Task: estimate the r2SCAN meta-GGA result for F diffusion along the Σ9 (221)[1-10] symmetric tilt grain boundary in bcc W (remark: this method missed its lab check; may depend on the cell's width).
Answer: migration energy of the F–vacancy pair on W sites along [1-10] 1.49 eV, migration energy of the F–vacancy pair on W sites along [11-4] 2.22 eV, energy barrier for interstitial fluorine migration parallel to [1-10] 1.44 eV and energy barrier for interstitial fluorine migration parallel to [11-4] 1.70 eV